Calculated properties

| crystal | system | method | remark | result |
|---|---|---|---|---|
| AlH(CH3)2(ads) → Al(CH3)2(ads) + H(ads) on θ-CuAl2(001) (Al termination, Cl precoverage 9.6 nm⁻²) | 1.46 nm² cell | harmonic transition-state theory on r2SCAN+rVV10//rev-vdW-DF2 | the same calculation in rev-vdW-DF2 missed its lab check on clean surfaces' barriers; the surface itself rearranges; the layer rearranges into a higher form than its reference, and a lower one may exist; the layer has a lower arrangement that the search missed; may include a further rebuilding of the surface | log10 k_f(200 °C) in s⁻¹ 9.7; log10 k_f(300 °C) in s⁻¹ 10.1; log10 k_f(400 °C) in s⁻¹ 10.5 |
| reaction MoHCp(CO)3* + O* → MoH(cyclo[CCHCHCHCH])(CO)3* + OH* on Mo(110) precovered with 11.4 O per nm² | 1.75 nm² cell | harmonic transition-state theory on r2SCAN+rVV10//rev-vdW-DF2 | the same calculation in rev-vdW-DF2 missed its lab check on clean surfaces' barriers; a bond is so stretched that an adsorbate may be little more than its pieces; it may split as it lands; the layer rearranges into a lower form than its reference; the layer has a lower arrangement that the search missed; the barrier may be far too high, as the path may not begin at the reactant's lowest pose; the layer rearranges into a higher form than its reference, and a lower one may exist; may be too fast, as any rise to the separated fragments isn't counted | log10 of the site-normalized forward rate constant in s⁻¹ at unit coverages, 200 °C -13.6; log10 of the site-normalized forward rate constant in s⁻¹ at unit coverages, 300 °C -9.1; log10 of the site-normalized forward rate constant in s⁻¹ at unit coverages, 400 °C -5.9 |
| reaction Ru(C2H5)Cp(CO)2* → Ru(C2H5)(CO)2* + (Cp)* on Ru(0001) precovered with 3.1 C2H5 per nm² | 1.59 nm² cell | harmonic transition-state theory on RPBE//rev-vdW-DF2 | the barrier may be too high, as the path starts above the reactants' lowest state; the path may rise further; only an estimate, as no saddle converged; may be too fast, as any rise to the separated fragments isn't counted; the reactant is unbound in this method, so this means little | log10 k_f(200 °C) in s⁻¹ 3.9; log10 k_f(300 °C) in s⁻¹ 5.6; log10 k_f(400 °C) in s⁻¹ 6.8 |
| H-transfer step from adsorbed CHC to the Ir(100) surface, CHC* → C2* + H* | - | harmonic transition-state theory on rev-vdW-DF2 | this method missed its lab check on barriers | log10 k_f(200 °C) in s⁻¹ 0.0; log10 k_f(300 °C) in s⁻¹ 2.3; log10 k_f(400 °C) in s⁻¹ 3.9; base-10 logarithm of the per-site reverse rate constant in s⁻¹ at 300 °C and unit coverages 7.7 |
| CH3CH2OH* + F* → CH3CH2O* + HF* on Rh(111) predosed to 9.9 F per nm² | 1.01 nm² cell | harmonic transition-state theory on rev-vdW-DF2 | this method missed its lab check on clean surfaces' barriers | log10 of the site-normalized forward rate constant in s⁻¹ at unit coverages, 200 °C 6.1; log10 of the site-normalized forward rate constant in s⁻¹ at unit coverages, 300 °C 7.3; log10 of the site-normalized forward rate constant in s⁻¹ at unit coverages, 400 °C 8.1 |
| reaction Hf(CpH)Cl2* → HfCl2* + CpH* on Hf/N-terminated HfN(100) | - | harmonic transition-state theory on rev-vdW-DF2 | this method missed its lab check on barriers; only an estimate, as no saddle converged | log10 k_f(200 °C) in s⁻¹ 1.9; log10 k_f(300 °C) in s⁻¹ 3.8; log10 k_f(400 °C) in s⁻¹ 5.1; base-10 logarithm of the per-site reverse rate constant in s⁻¹ at 300 °C and unit coverages 8.7 |
| reaction Ru(C6H6)(chd)* → Ru(cyclo[CCHCHCHCHCH])(chd)* + H* on Al-terminated RuAl(100) precovered with 6.2 CH3 per nm² | 1.61 nm² cell, chd: 1,3-cyclohexadiene | harmonic transition-state theory on RPBE//rev-vdW-DF2 | the barrier may be too high, as the path starts above the reactants' lowest state; may be too fast, as any rise to the separated fragments isn't counted; the reactant is unbound in this method, so this means little | log10 k_f(200 °C) in s⁻¹ -23.3; log10 k_f(300 °C) in s⁻¹ -17.1; log10 k_f(400 °C) in s⁻¹ -12.7 |
| the reaction TaCl5* → TaCl4* + Cl* on Si-terminated TaSi2(10-12) precovered with 11.8 Si per nm² | 1.53 nm² cell | harmonic transition-state theory on optB88-vdW//rev-vdW-DF2 | the same calculation in rev-vdW-DF2 missed its lab check on clean surfaces' barriers; a ligand has nearly left the adsorbed molecule; may be too fast, as any rise to the separated fragments isn't counted | log10 k_f(200 °C) in s⁻¹ 12.1; log10 k_f(300 °C) in s⁻¹ 12.2; log10 k_f(400 °C) in s⁻¹ 12.2 |
| cyclo[CH2CH2CH2CH2CH2CH2]* → cyclo[CH2CH2CH2CH2CH2CH]* + H* on Pt(111) | - | harmonic transition-state theory on rev-vdW-DF2 | this method missed its lab check on barriers | log10 k_f(200 °C) in s⁻¹ 6.6; log10 k_f(300 °C) in s⁻¹ 7.7; log10 k_f(400 °C) in s⁻¹ 8.5; base-10 logarithm of the per-site reverse rate constant in s⁻¹ at 300 °C and unit coverages 6.4; log10 of the probability of reaction per surface impingement from the gas at 300 °C -1.1 |
| reaction Hf(cyclo[C(CH2)CHCHCHCH])(CH3O)(MeCp)(CH3)* → Hf(CH3O)(MeCp)(CH3)* + cyclo[C(CH2)CHCHCHCH]* on Si-terminated HfSi(210) (axes b < c < a) | - | harmonic transition-state theory on r2SCAN+rVV10//rev-vdW-DF2 | the same calculation in rev-vdW-DF2 missed its lab check on barriers; an adsorbate's ring lies on the surface, and has nearly left its metal | log10 k_f(200 °C) in s⁻¹ 7.0; log10 k_f(300 °C) in s⁻¹ 7.9; log10 k_f(400 °C) in s⁻¹ 8.6 |
| Si3H8* ⟶ SiH3SiH2SiH2* + H* on a 6.3 nm⁻² Cl-precovered, Si-terminated PtSi(011) surface (b < a < c) | 1.58 nm² cell | harmonic transition-state theory on r2SCAN+rVV10//rev-vdW-DF2 | the same calculation in rev-vdW-DF2 missed its lab check on clean surfaces' barriers; the surface itself rearranges | log10 k_f(200 °C) in s⁻¹ 2.0; log10 k_f(300 °C) in s⁻¹ 3.5; log10 k_f(400 °C) in s⁻¹ 4.5; base-10 logarithm of the per-site reverse rate constant in s⁻¹ at 300 °C and unit coverages 5.7; log₁₀ of the reaction probability per gas-surface collision at 300 °C, without blocking by the layer -10.2 |
| bond-breaking step that turns adsorbed SiF2CH3 into adsorbed SiFCH3 plus fluorine adatom on Co/Si-terminated CoSi2(110) | - | harmonic transition-state theory on RPBE//rev-vdW-DF2 | - | log10 k_f(200 °C) in s⁻¹ 7.9; log10 k_f(300 °C) in s⁻¹ 8.8; log10 k_f(400 °C) in s⁻¹ 9.4; base-10 logarithm of the per-site reverse rate constant in s⁻¹ at 300 °C and unit coverages 11.0 |
| the reaction AlCl3* → AlCl2* + Cl* on Al-terminated NiAl(100) | - | harmonic transition-state theory on rev-vdW-DF2 | this method missed its lab check on barriers | log10 k_f(200 °C) in s⁻¹ 10.3; log10 k_f(300 °C) in s⁻¹ 10.8; log10 k_f(400 °C) in s⁻¹ 11.1; base-10 logarithm of the per-site reverse rate constant in s⁻¹ at 300 °C and unit coverages 10.3; log10 of the probability of reaction per surface impingement from the gas at 300 °C 0.0 |
| reaction SiH2Cl2* → SiH2Cl* + Cl* on Ni/Si-terminated NiSi(111) precovered with 1.9 (EtCp) per nm² | 1.54 nm² cell | harmonic transition-state theory on rev-vdW-DF2 | this method missed its lab check on clean surfaces' barriers; an adsorbed state may be short-lived; only an estimate, as no saddle converged | log10 k_f(200 °C) in s⁻¹ 11.7; log10 k_f(300 °C) in s⁻¹ 11.6; log10 k_f(400 °C) in s⁻¹ 11.6 |
| ZrF4* + AlI3* → AlFI3* + ZrF3* on the Al-terminated (110) surface of D0₂₃ ZrAl3 | - | harmonic transition-state theory on rev-vdW-DF2 | this method missed its lab check on barriers; close to its periodic image, so may depend on the cell's size; further bonds break past the saddle | log10 of the site-normalized forward rate constant in s⁻¹ at unit coverages, 200 °C -2.4; log10 of the site-normalized forward rate constant in s⁻¹ at unit coverages, 300 °C 0.5; log10 of the site-normalized forward rate constant in s⁻¹ at unit coverages, 400 °C 2.5; base-10 logarithm of the per-site reverse rate constant in s⁻¹ at 300 °C and unit coverages 13.1 |